Simulation summary

Formula, System, Functional, Remark, Result
amorphous Al2O3 with 7.2 OH per nm², "Mo(CO)6 adsorbed on a full inhibitor layer of pivalic acid (bound by tBuCOOH + OH* → C5H9O2* + H2O; 3.6 per nm²), less one molecule per cell,, 1.11 nm² cell", transition-state theory on rev-vdW-DF2//r2SCAN+rVV10, not checked against measurements; one patch of a glass that a learned potential made; the slab has a lower form; with estimated vibrations, log10 of the first-order rate constant for molecular desorption in s⁻¹ at 150 °C 12.5
clean Mo(110), "bis(tert-butylimido)bis(dimethylamido)molybdenum adsorbed on a full inhibitor layer of butylphosphonic acid (bound by BuPO3H2 → PC4H10O3* + ½ H2; 5.9 per nm²), less one molecule per cell,, cell footprint 1.54 nm²", transition-state theory on optB88-vdW//r2SCAN+rVV10, not checked against measurements; the reference layer relaxed to a lower form; with estimated vibrations, log10 of the first-order rate constant for molecular desorption in s⁻¹ at 150 °C 10.1; log10 of the first-order rate constant for molecular desorption in s⁻¹ at 250 °C 12.0
bare Cu(111), "tetraisopropoxohafnium adsorbed on a full inhibitor layer of aniline (bound by aniline → C6H6N* + ½ H2; 5.4 per nm²), 1.48 nm² cell", transition-state theory on r2SCAN+rVV10, not checked against measurements; with estimated vibrations, log10 of the first-order rate constant for molecular desorption in s⁻¹ at 150 °C 11.6
bare W(110), "pentakis(dimethylamido)tantalum adsorbed on a full inhibitor layer of (dimethylamino)trimethylsilane (bound by SiMe3(NMe2) → SiC5H14N* + ½ H2; 2.0 per nm²), 1.48 nm² cell", transition-state theory on optB88-vdW//r2SCAN+rVV10, not checked against measurements; with estimated vibrations, log10 of the first-order rate constant for molecular desorption in s⁻¹ at 150 °C 10.8; log10 of the first-order rate constant for molecular desorption in s⁻¹ at 250 °C 12.5
"methylated a-SiO₂ representing SiOCH, with surface densities of 2.8 nm⁻² for Si-CH₃ and 1.4 nm⁻² for OH", "H2 adsorbed on a full inhibitor layer of butylphosphonic acid (bound by BuPO3H2 + OH* → PC4H10O3* + H2O; 0.7 per nm²), cell footprint 1.45 nm²", transition-state theory on HSE06-D3(BJ)//r2SCAN+rVV10, r2SCAN+rVV10 missed its lab check on layers' densities and losses; one patch of a glass that a learned potential made; the slab may have a lower form, log10 of the first-order rate constant for molecular desorption in s⁻¹ at 450 °C 13.1
clean TiN(100), "tricarbonyl(trimethylenemethane)ruthenium adsorbed on a full inhibitor layer of pyridine (bound by pyridine → C5H4N* + ½ H2; 4.5 per nm²), cell footprint 1.78 nm²", transition-state theory on optB88-vdW//r2SCAN+rVV10, not checked against measurements; its electronic state is in doubt; with estimated vibrations, log10 of the first-order rate constant for molecular desorption in s⁻¹ at 150 °C 12.5
H-passivated Si(100)-2×1 with each dimer atom bonded to one H, "dicarbonyl(methylcyclopentadienyl)(nitrosyl)molybdenum adsorbed, cell footprint 1.18 nm²", transition-state theory on r2SCAN+rVV10, not checked against measurements, log10 of the first-order rate constant for molecular desorption in s⁻¹ at 150 °C 12.2
clean Ru(0001), "pentakis(dimethylamido)tantalum adsorbed on a full inhibitor layer of bis(dimethylamino)dimethylsilane (bound by SiMe2(NMe2)2 → SiC6H17N2* + ½ H2; 1.9 per nm²), cell footprint 1.57 nm²", transition-state theory on optB88-vdW//r2SCAN+rVV10, not checked against measurements; with estimated vibrations, log10 of the first-order rate constant for molecular desorption in s⁻¹ at 150 °C 10.0; log10 of the first-order rate constant for molecular desorption in s⁻¹ at 250 °C 11.8; log10 of the first-order rate constant for molecular desorption in s⁻¹ at 350 °C 13.1
a-Si₃N₄ surface bearing 4.3 NH₂ groups and 4.3 NH groups per nm², "tricarbonyl(2,3-dimethylbutadiene)ruthenium adsorbed on a full inhibitor layer of acetylacetone (enol) (bound by Hacac + NH2* → C5H7O2* + NH3; 3.4 per nm²), cell footprint 1.16 nm²", transition-state theory on HSE06-D3(BJ)//r2SCAN+rVV10, not checked against measurements; one patch of a glass that a learned potential made; the slab has a lower form; with estimated vibrations, log10 of the first-order rate constant for molecular desorption in s⁻¹ at 150 °C 12.5
amorphous HfO₂ surface with an OH density of 6.7 nm⁻², "full inhibitor layer of benzaldehyde (bound by benzaldehyde → benzaldehyde*), 0.8 molecules per nm² in a 1.19 nm² surface cell", transition-state theory on rev-vdW-DF2//r2SCAN+rVV10, r2SCAN+rVV10 missed its lab check on layers' densities and losses; one more molecule would fit; one patch of a glass that a learned potential made; this layer may not form, log10 of the first-order rate constant for molecular desorption in s⁻¹ at 150 °C 6.1; log10 of the first-order rate constant for molecular desorption in s⁻¹ at 250 °C 8.4; log10 of the first-order rate constant for molecular desorption in s⁻¹ at 350 °C 9.9; log10 of the first-order rate constant for molecular desorption in s⁻¹ at 450 °C 11.0